| formula | symmetry | system | method | remark | result |
|---|---|---|---|---|---|
| HfO4Zr | Pc | complex of W on the Hf site and the O self-interstitial, orthorhombic (polar), (001) planes occupied alternately by Hf and Zr, defect charge +2, O site with CN = 3, C1 local symmetry | r2SCAN | - | bond length O-O (at the defect) 1.435 Å; net spin moment 0 μB |
| fluorinated wurtzite ZnO(10-10) slab, 11.9 F per nm² | - | surface O atom (bonded to O and 2 Zn; 2.2 Å below the adsorbate-free surface's top heavy atom; one of 2 alike) beside reacted F2 (split into 2 × F (on Zn)), adsorbed at an areal density of 0.75/nm² | r2SCAN+rVV10 | the surface is metastable, as it has a lower form; other products may be lower | bond length O-O 1.48 Å; shortest bond length O-Zn 1.92 Å; longest bond length O-Zn 1.96 Å |